Compound, Case, Method, Remark, Result
H-terminated Si(110) (one H per surface Si atom), "etch step (*Si)(*SiH)2Si(OH) + H2O(g) + NH3(g) → (*Si)(*SiH)Si(OH)2 + *SiH2 + NH3(g) (H2O breaking the Si-Si chain bond, with NH3 as the proton's relay), 1.25 nm² surface cell", r2SCAN+rVV10, -, "Δμz per cell (TS − initial surface, z pointing out of the surface) 0.52 e Å; Hirshfeld charge at the saddle point on the O atom taking part in the reaction -0.30 e; Hirshfeld charge at the saddle point on the N atom taking part in the reaction -0.17 e; change in outward dipole moment per cell after the reaction step and removal of any gaseous product, relative to the surface before the step 0.19 e Å"
amorphous Si3N4 with 4.3 NH2 and 4.3 NH per nm², "etch step (*N)3Si(NH2) + HF(g) → (*N)2SiF(NH2) + *NH (HF breaking the Si-N back bond), at the Si that starts bonded to N at 1.72, N at 1.75, N at 1.77 and N at 1.77 Å, whose 1.77 Å bond breaks, 1.16 nm² cell", r2SCAN+rVV10, "one patch of a glass that a learned potential made; one site of one small amorphous model; the saddle covers only a later part of the step; the surface is metastable, as it has a lower form", "Δμz per cell (TS − initial surface, z pointing out of the surface) -0.47 e Å; Hirshfeld charge at the saddle point on the N atom taking part in the reaction -0.25 e; Hirshfeld charge at the saddle point on the Si atom taking part in the reaction 0.48 e; Hirshfeld charge at the saddle point on the F atom taking part in the reaction -0.28 e; Hirshfeld charge at the saddle point on the H atom taking part in the reaction 0.08 e"
α-cristobalite SiO2(101) with 4.9 NH2 per nm², "etch step (*O)3Si(NH2) + HF(g) + NH3(g) → (*O)2SiF(NH2) + *OH + NH3(g) (HF breaking the Si-O back bond, with NH3 as the proton's relay), 1.63 nm² surface cell", r2SCAN+rVV10, "the surface is metastable, as it has a lower form", "change in outward dipole moment per cell after the reaction step and removal of any gaseous product, relative to the surface before the step -0.29 e Å"
Si₀.₅Ge₀.₅(100)-2×1 with one F saturating the dangling bond of each dimer atom, "etch step (*Si)SiF3 → *SiF + SiF2(g) (SiF2 leaving; once the site has reacted with 2 F2), at the Si that starts bonded to F at 1.56, F at 1.58, F at 1.59 and Si at 2.34 Å, whose 1.59 Å bond breaks, whose 2.34 Å bond breaks, 1.22 nm² cell", r2SCAN+rVV10, may include the relief of strain in an etched pit; one random arrangement of the alloy, "change in outward dipole moment per cell after the reaction step and removal of any gaseous product, relative to the surface before the step -0.01 e Å"
H-terminated Ge(111) (one H per surface Ge atom), "etch step (*Ge)SiI3 + HF(g) + H2O(g) → *GeH + H2O(g) + SiI3F(g) (HF breaking the last Si-Ge back bond, with H2O as the proton's relay), 1.25 nm² surface cell", r2SCAN+rVV10, -, "change in outward dipole moment per cell after the reaction step and removal of any gaseous product, relative to the surface before the step 0.15 e Å"
"NH₂/H-terminated AlN(101̄0) (one NH₂ per surface Al, one H per surface N)", "etch step *Al + *NH2 + HF(g) → *Al-F + NH3(g) (HF turning NH2 into NH3), 0.93 nm² surface cell", r2SCAN+rVV10, -, "change in outward dipole moment per cell after the reaction step and removal of any gaseous product, relative to the surface before the step -0.15 e Å"
"InGaZnO₄ (amorphous, bare surface)", "reaction HfCl3* → HfCl2* + Cl* (further dissociation; following HfCl4 → HfCl3* + Cl*; the grafted Hf is bonded to three O of the surface), 1.16 nm² supercell", r2SCAN+rVV10, one patch of a glass that a learned potential made; other bonds change too, "change in the supercell dipole moment along the outward surface normal from the pre-reaction surface to the TS -0.10 e Å; change in the cell's outward dipole (with the products adsorbed, from the surface before the step) -0.08 e Å"
"4H-SiC(0001), with one OH on each top Si atom", "etch step (*C)3Si(OH) + H2O(g) + H2O(g) → (*C)2Si(OH)2 + *CH + H2O(g) (H2O breaking the Si-C back bond, with a second H2O as the proton's relay), 0.98 nm² cell", r2SCAN+rVV10, on the hexagonally stacked one of this polytype's two terraces, "change in outward dipole moment per cell after the reaction step and removal of any gaseous product, relative to the surface before the step 0.01 e Å"